Calculated properties

ordered AlSb₀.₅As₀.₅ (P4̄m2), hafnium substituting for aluminum (Hf(Al)), alloy with ordered site occupancies / HSE06 / shortest Hf–As bond length, q = +1 2.61 Å / Hf off-site displacement, q = +1 0.12 Å / shortest Hf–As bond length, q = 0 2.60 Å / Hf off-site displacement, q = 0 0.32 Å